Calculated properties

In experiments on unstrained CuAlS2 (I-42d), the electron mass is 0.12 m_e (single crystal, exciton reflectivity analysis). CuAlS₂ (copper aluminum sulfide) [No. 84] (on the lattice of CuAlSe2) was studied in HLE17, where its electron effective mass equals 0.68 m0.
Within DFT (r2SCAN), HfVO₄ (hafnium vanadium oxide) [No. 12] (+2.4% biaxial strain in the (001) plane, other dimensions held) (remark: doubtful) is found to have an electron effective mass of 4.14 m0.
Experimentally, In2O3 (Ia-3) has an electron mass of 0.3 m_e (crystalline). In2O3 [Pbcn] was studied in DFT (PBEsol), where its electron effective mass equals 0.14 m0.
Within DFT (r2SCAN), AgCN [No. 183] is found to have an electron effective mass of 0.45 m0.
Cd₂SnSe₃S [No. 8] was studied in DFT (PBEsol), where its electron effective mass equals 0.14 m0.
GaBr₂I [No. 12] (at 4 GPa) was studied in rev-vdW-DF2, where its electron effective mass equals 0.37 m0.
RbAg₂AuSe₂ (rubidium silver gold selenide) [No. 12] was studied in hybrid DFT (HSE06), where its electron effective mass equals 0.38 m0.
Within DFT (PBEsol), Cs8SeSTe2 [P2/m] (on the lattice of Rb8SeSTe2) is found to have an electron effective mass of 0.32 m0.